Computed values

Calculations on L21 InAu2U with PBEsol yield a plasma energy (carriers by spin, each) of 1.5 eV, a states at Fermi level (carriers by spin, each) of 0.94 per eV per atom, an electron phonon coupling lambda (carriers by spin, each) of 0.27 and a transport electron phonon coupling (carriers by spin, each) of 0.34.
With PBEsol, we obtain for cubic Tl3Eu (Pm-3m) a plasma energy (carriers by spin, each) of 4.0 eV, a states at Fermi level (carriers by spin, each) of 0.37 per eV per atom, an electron phonon coupling lambda (carriers by spin, each) of 0.47 and a transport electron phonon coupling (carriers by spin, each) of 0.51.
Calculations on tetragonal SnInSc6 (P4/mmm) with PBEsol yield a plasma energy (carriers by spin, majority) of 1.9 eV, a states at Fermi level (carriers by spin, majority) of 0.70 per eV per atom, an electron phonon coupling lambda (carriers by spin, majority) of 0.49, a transport electron phonon coupling (carriers by spin, majority) of 0.54, a plasma energy (carriers by spin, minority) of 2.2 eV and a states at Fermi level (carriers by spin, minority) of 0.40 per eV per atom.
With PBEsol, we obtain for tetragonal PbEu (P4/mmm) a plasma energy (carriers by spin, each) of 2.6 eV, a states at Fermi level (carriers by spin, each) of 0.41 per eV per atom, an electron phonon coupling lambda (carriers by spin, each) of 0.35 and a transport electron phonon coupling (carriers by spin, each) of 0.51.
With PBEsol, we obtain for post-perovskite RhCaO3 a plasma energy (carriers by spin, majority) of 0.20 eV, a states at Fermi level (carriers by spin, majority) of 0.036 per eV per atom, an electron phonon coupling lambda (carriers by spin, majority) of 0.024, a transport electron phonon coupling (carriers by spin, majority) of 0.025, a plasma energy (carriers by spin, minority) of 1.9 eV and a states at Fermi level (carriers by spin, minority) of 0.33 per eV per atom.